First-principles data

Task: estimate the DFT-LDA result for the (110) facet of CdPdO₂ (Pmna) (3.5 Å thick film) (remark: doubtful: it includes the strain energy of another functional's geometry).
Answer: surface energy σ 1.11 J/m²

Q: What does DFT (PBE) give for the (110) facet of VPtSi (F4̄3m) (8.2 Å thick film)?
A: The surface energy σ is 1.68 J/m².

Q: What does r²SCAN+D4 give for the (112̄0) facet of In₃NP₂ (P3m1) (5.9 Å thick film)?
A: The surface energy σ is 0.78 J/m².

Task: estimate the r2SCAN meta-GGA result for the (010) facet of Al₄As₃Sb (Cm) (4.1 Å thick film).
Answer: surface energy σ 0.62 J/m²